With BEEF-vdW, we obtain for Cs₂SeN₂ (R3̄m) a m_h* (harmonic average over directions) of 1.975 m₀, a VRH shear modulus G of 7.11 GPa, a Young's modulus (Voigt–Reuss–Hill average) of 17.88 GPa, an elastic stiffness c11 of 21.12 GPa and an elastic stiffness c12 of 8.18 GPa.
Calculations on Cd₂SnGeP₄ (I4̄) with DFT (PBEsol) yield a m_h* (harmonic average over directions) of 0.130 m₀, a VRH shear modulus G of 33.20 GPa, a Young's modulus (Voigt–Reuss–Hill average) of 85.85 GPa, an elastic stiffness c11 of 99.54 GPa and an elastic stiffness c12 of 53.59 GPa.
With r2SCAN meta-GGA, we obtain for Al₂B₂PAs₃ (Cm) a m_h* (harmonic average over directions) of 0.297 m₀ and a highest zone-center phonon frequency of the computed cell of 637.4 cm^-1.
With mBEEF, we obtain for KSrSb (P6₃/mmc) a m_h* (harmonic average over directions) of 0.216 m₀.
Calculations on MgBe₄S₂Se₃ (Imm2) with r2SCAN meta-GGA (remark: doubtful) yield a m_h* (harmonic average over directions) of 0.651 m₀.
Calculations on Rb₂GaF₅ (P4/mmm) with PBEsol+D3(BJ) (remark: doubtful) yield a m_h* (harmonic average over directions) of 3.891 m₀.
With DFT-LDA, we obtain for InGa3Sb4Se4 (Cm) a m_h* (harmonic average over directions) of 0.569 m₀ and an alloy formation enthalpy from the Pm parent compounds InSbSe and GaSbSe of 6.836 meV per atom.
Calculations on Ba₄BiSbO₈ (Cmmm) with r2SCAN+D3(BJ) yield a m_h* (harmonic average over directions) of 0.992 m₀.
Calculations on ZrSiC2 (P63mc) with MS-PBEl yield a m_h* (harmonic average over directions) of 0.277 m₀.
With WC, we obtain for Sr2SiF8 (C2/m) (remark: doubtful) a m_h* (harmonic average over directions) of 2.604 m₀.
With r2SCAN meta-GGA, we obtain for CaMgPd₂O₆ (Amm2) (remark: doubtful) a m_h* (harmonic average over directions) of 2.394 m₀.
Calculations on RbLiF2 (Cmcm) with BEEF-vdW (remark: doubtful) yield a m_h* (harmonic average over directions) of 4.507 m₀.
With r2SCAN meta-GGA, we obtain for KMg₄Bi₃ (R3̄m) a m_h* (harmonic average over directions) of 0.159 m₀.
Calculations on half-Heusler TiIrAs with r2SCAN meta-GGA yield a m_h* (harmonic average over directions) of 0.401 m₀, a VRH shear modulus G of 70.28 GPa, a Young's modulus (Voigt–Reuss–Hill average) of 187.2 GPa, an elastic stiffness c11 of 255.7 GPa and an elastic stiffness c12 of 151.1 GPa.
Calculations on ordered ZnSe₀.₂₅Te₀.₇₅ (P3m1) with mTASK yield a m_h* (harmonic average over directions) of 0.326 m₀.
Calculations on LaBiGa₂O₆ (Imm2) with SCAN yield a m_h* (harmonic average over directions) of 2.534 m₀.
Calculations on Ba₄RhAsBr₂ (P2/m) with WC (remark: doubtful) yield a m_h* (harmonic average over directions) of 0.955 m₀.
With r2SCAN meta-GGA, we obtain for Ba₂Mg₂Te₃Se (Pm) a m_h* (harmonic average over directions) of 0.351 m₀, a highest zone-center phonon frequency of the computed cell of 231.7 cm^-1 and an alloy formation enthalpy from the R3m parent compounds BaMgTe₂ and BaMgSe₂ of 9.159 meV per atom.
Calculations on Cs4ZnP2 (R-3m) with DFT (PBEsol) yield a m_h* (harmonic average over directions) of 1.064 m₀, a VRH shear modulus G of 6.77 GPa, a Young's modulus (Voigt–Reuss–Hill average) of 17.59 GPa, an elastic stiffness c11 of 25.23 GPa, an elastic stiffness c12 of 10.57 GPa and an elastic stiffness c13 of 6.51 GPa.
With DFT (PBEsol), we obtain for PbZn₃Se₃Te (P3m1) a m_h* (harmonic average over directions) of 0.322 m₀.
Calculations on CdZn₄STe₄ (Imm2) with SG4 yield a m_h* (harmonic average over directions) of 0.199 m₀.
Calculations on KNbTe₂ (P6₃/mmc) with DFT (PBEsol) yield a m_h* (harmonic average over directions) of 0.691 m₀, a VRH shear modulus G of 30.95 GPa, a Young's modulus (Voigt–Reuss–Hill average) of 76.42 GPa, an elastic stiffness c11 of 87.45 GPa and an elastic stiffness c12 of 27.80 GPa.
Calculations on Li2GaF5 (P4/mmm) with r2SCAN+SOC (remark: doubtful) yield a m_h* (harmonic average over directions) of 2.819 m₀.
Calculations on Ca₄SeSF₄ (Cmmm) with r2SCAN meta-GGA yield a m_h* (harmonic average over directions) of 0.806 m₀, a highest zone-center phonon frequency of the computed cell of 410.0 cm^-1 and an alloy formation enthalpy from the I4/mmm parent compounds Ca₂SeF₂ and Ca₂SF₂ of 3.153 meV per atom.
With r2SCAN meta-GGA, we obtain for YScIn₂N₄ (P2/m) (remark: doubtful) a m_h* (harmonic average over directions) of 0.440 m₀.
With DFT (PBEsol), we obtain for Ca₂Ge₂Te₃Se (Pm) a m_h* (harmonic average over directions) of 0.740 m₀, a VRH shear modulus G of 29.12 GPa, a Young's modulus (Voigt–Reuss–Hill average) of 72.66 GPa, a highest zone-center phonon frequency of the computed cell of 214.7 cm^-1, an alloy formation enthalpy from the R3̄m parent compounds CaGeTe₂ and CaGeSe₂ of 12.98 meV per atom and a Voigt-Reuss-Hill Poisson ratio ν_VRH of 0.247.
Calculations on RbCs2K2F5 (C2/m) with r2SCAN meta-GGA (remark: doubtful) yield a m_h* (harmonic average over directions) of 5.352 m₀.
With TM, we obtain for ordered SnP₀.₅As₀.₅ (R3m) a m_h* (harmonic average over directions) of 0.436 m₀.
With r2SCAN meta-GGA, we obtain for CdBi₂PbO₆ (R3) a m_h* (harmonic average over directions) of 2.818 m₀.
With HSE06 hybrid DFT, we obtain for CdSn₂I₃Br₃ (Cm) a m_h* (harmonic average over directions) of 0.700 m₀.
Calculations on AgZnVS₃O (P1) with r2SCAN meta-GGA yield a m_h* (harmonic average over directions) of 0.888 m₀, a VRH shear modulus G of 14.36 GPa, a Young's modulus (Voigt–Reuss–Hill average) of 36.79 GPa, a highest zone-center phonon frequency of the computed cell of 818.7 cm^-1, an alloy formation enthalpy from the I4̄ parent compounds AgZnVO₄ and AgZnVS₄ of 0.450 meV per atom and a Voigt-Reuss-Hill Poisson ratio ν_VRH of 0.281.
Calculations on PbCdSSe (P3m1) with optB86b-vdW yield a m_h* (harmonic average over directions) of 0.711 m₀.